Computed values

According to vdW-DF2, the (100) surface of MgAuZn2 [I4/mmm] (4.0 Å film) (remark: doubtful) has a DOS within ~0.2 eV of EF of 0.289 states/eV per atom.
According to HSE06, a neutral F interstitial in BeCdSe2 [P-4m2] (32-atom cell) has a calculated maximum gap around the Fermi energy of 2.449 eV and a calculated HOMO-LUMO energy gap ΔEHL of 0.000 eV.
According to PBEsol+DMFT, HfIrCoAl [I-4m2] has a largest long-lived d-shell local moment in the paramagnetic state of 0.711 Bohr magnetons, a max. instantaneous d moment of 1.515 Bohr magnetons and a quasiparticle mass renormalisation of 2.288.
According to HSE06, the (11-20) surface of InAl2PSb2 [P3m1] (10.7 Å film) has an ionization energy of 5.2 eV.
According to r2SCAN+rVV10, monoclinic BiPb2ScO6 [P21/c] has a hole effective mass (harmonic mean over directions) of 2.593 m_0.
According to r²SCAN, tetragonal CuNi2Zr [I4/mmm] has an average volume per atom of 13 Å^3/atom.
According to GGA-PBEsol, a 2D sheet of Sn2HfS2Se4 has a CBM depth below vacuum of 5.6 eV.
According to r²SCAN, substitutional silicon on the vanadium site in rhombohedral VNa3O3S [R3c] (1/4 substitution) has a lattice constant a of 8.526 Å, a lattice constant c of 11.96 Å, a mean dopant–neighbour distance over the 3 closest atoms of 1.616 Å and a change in average atomic volume of -0.820 %.
At the GGA-PBEsol level, a (100)-oriented film of CuAgW (approximately 11 Å thick, with Au on the outermost Ag sites) shows a WF of 4.7 eV.
According to r2SCAN+rVV10, a neutral chromium vacancy in tetragonal Co2CrW [P4/mmm] (supercell size: 32 atoms) has a DOS within ~0.4 eV of EF of 0.863 states/eV per atom.
According to HSE06, a 2D sheet of monoclinic AuSb2S2 [P21/m] (2L) has a calculated bandgap energy of 0.0 eV.
According to r²SCAN, the tetragonal BiCa2As(110) surface [P4/mmm] (10.0 Å thick film) has a WF of 3.8 eV.